Simulation summary

[r²SCAN] amorphous InGaZnO4 (a-InGaZnO4), O atom (bonded to 3 Ga at 1.86 to 2.00 Å), pristine, quenched model 4 (remark: such values missed their lab check; a learned potential made the glass): quadrupole coupling C_Q of ¹⁷O = 3.57 MHz, field-gradient asymmetry η = 0.19